Within PBEsol, RbPbI3 (R-3c) (remark: doubtful: the result may have an error that comes from the set-up or the analysis) is found to have a mean electron mass of 0.27 electron masses.
Within MS-B86bl, PtSiS (Pca21) is found to have a mean electron mass of 0.29 electron masses.
ScIn2Ga2N5 (Imm2) was studied in mTASK, where its mean electron mass equals 0.18 electron masses.
AlGaNb2O8 (Cm) (+1% uniaxial deformation along [001], cell otherwise fixed) was studied in r²SCAN (remark: doubtful: a control may not isolate what it is meant to, or may not be quite as described), where its mean electron mass equals 1.52 electron masses.
Within PBEsol, LiVPtCd (F-43m) (remark: doubtful: the gap is so narrow that the bands may be inverted) is found to have a mean electron mass of 0.40 electron masses.
CsRb3P2Br10 (Pmm2) (P = 0.5 GPa) was studied in HSE06 (remark: doubtful), where its mean electron mass equals 0.61 electron masses.
Within WC, K5AgO2Se (P4/mmm) is found to have a mean electron mass of 0.49 electron masses.
Within LDA, MgHgTe2 (C2/c) is found to have a mean electron mass of 0.28 electron masses.